## Ag₄Al₅ (C2/m, monoclinic), neutral point defect V(Ag) (next to 4 Ag and 8 Al), 27-atom cell
r2SCAN results
avg. 1NN radial relaxation around the defect (+ outward, − inward): -0.045 Å
maximum atomic displacement in the host lattice: 0.078 Å

## Rh₂NiInC (P4/mmm, tetragonal), neutral point defect V(Ni), 30-atom cell
r2SCAN results
avg. 1NN radial relaxation around the defect (+ outward, − inward): 0.080 Å

## TiNbZnSn (Pmmm, orthorhombic), neutral point defect V(Nb), 32-atom cell
r2SCAN results
avg. 1NN radial relaxation around the defect (+ outward, − inward): -0.033 Å
maximum atomic displacement in the host lattice: 0.058 Å

## MnBr₂ (P6₃mc, hexagonal), neutral point defect V(Mn), 24-atom cell
r2SCAN+rVV10 results
avg. 1NN radial relaxation around the defect (+ outward, − inward): 0.022 Å
maximum atomic displacement in the host lattice: 0.193 Å

## CsNpAgS₃ (Cmcm, orthorhombic), neutral point defect V(Ag), 36-atom cell
PBEsol results
avg. 1NN radial relaxation around the defect (+ outward, − inward): -0.101 Å
maximum atomic displacement in the host lattice: 0.118 Å

## Ta₂W₂Ru (I4/mmm, tetragonal), neutral point defect V(W), 25-atom cell
r2SCAN results
avg. 1NN radial relaxation around the defect (+ outward, − inward): -0.045 Å
maximum atomic displacement in the host lattice: 0.064 Å

## Cs₂Cd₂SPo₂ (C2/m, monoclinic), neutral point defect Cd(Po), 28-atom cell
r2SCAN results
avg. 1NN radial relaxation around the defect (+ outward, − inward): 0.074 Å
maximum atomic displacement in the host lattice: 0.568 Å

## RuRh₂Co (P4/mmm, tetragonal), neutral point defect Rh(Ru), 32-atom cell
r2SCAN results
avg. 1NN radial relaxation around the defect (+ outward, − inward): 0.012 Å
maximum atomic displacement in the host lattice: 0.016 Å

## HfTiSnS₆ (P3m1, trigonal), neutral point defect V(Hf), 36-atom cell
r2SCAN+D3(BJ) results
avg. 1NN radial relaxation around the defect (+ outward, − inward): -0.004 Å
maximum atomic displacement in the host lattice: 0.119 Å

## LaMnAl₃ (Pm3̄m, cubic), neutral point defect Al(La), 40-atom cell
r2SCAN results
avg. 1NN radial relaxation around the defect (+ outward, − inward): -0.183 Å
maximum atomic displacement in the host lattice: 0.183 Å

## Ba₂LaTaO₆ (R3̄, rhombohedral), neutral point defect La(Ba), 30-atom cell
r2SCAN results
avg. 1NN radial relaxation around the defect (+ outward, − inward): -0.299 Å
maximum atomic displacement in the host lattice: 0.316 Å

## Ba₂Pt₆SnGe (C2/m, monoclinic), neutral point defect Ge(Pt) (site 2 of 2), 30-atom cell
r2SCAN results
avg. 1NN radial relaxation around the defect (+ outward, − inward): -0.016 Å
maximum atomic displacement in the host lattice: 0.215 Å

## Ba₂Ti₅O₉ (P4/mmm, tetragonal), neutral point defect V(O) (site 1 of 4), 32-atom cell
r2SCAN results
avg. 1NN radial relaxation around the defect (+ outward, − inward): 0.004 Å
maximum atomic displacement in the host lattice: 0.028 Å

## K₂NbSnO₆ (Fm3̄m, cubic), neutral point defect Nb(Sn), 40-atom cell
r2SCAN results
avg. 1NN radial relaxation around the defect (+ outward, − inward): -0.059 Å
maximum atomic displacement in the host lattice: 0.059 Å

## RbMnCl₂Br (I4/mcm, tetragonal), neutral point defect V(Cl), 30-atom cell
PBEsol results
avg. 1NN radial relaxation around the defect (+ outward, − inward): 0.276 Å
maximum atomic displacement in the host lattice: 0.570 Å

## WMoS₂Te₂ (P3̄m1, trigonal), neutral point defect S(W), 48-atom cell
r2SCAN+rVV10 results
avg. 1NN radial relaxation around the defect (+ outward, − inward): 0.122 Å
maximum atomic displacement in the host lattice: 0.193 Å